Ti₄Cu₃Te₈ (P3̄m1, No. 164); DFT-r2SCAN (remark: the magnetic order is undecided); net magnetization 0.00 μ_B/atom
Cs₂Te (Pnma, No. 62); HSEsol; net magnetization 0.00 μ_B/atom
Cd₂MgCs₂Te₄ (Ibam, No. 72); r2SCAN+rVV10; net magnetization 0.00 μ_B/atom
Nb₂TaN₃ (P6̄m2, No. 187); DFT-PBEsol; net magnetization 0.00 μ_B/atom
LiIr3O6 (Pnnm); DFT-r2SCAN; net magnetization 0.00 μ_B/atom
Ga10Si2O19 (Cmc21); DFT-r2SCAN; net magnetization 0.00 μ_B/atom
Rh₅Sc₃B₂ (P4/mbm, No. 127); DFT-r2SCAN; net magnetization 0.00 μ_B/atom
Pt₅Co₂₄ (I4̄3m, No. 217); DFT-r2SCAN; net magnetization 1.61 μ_B/atom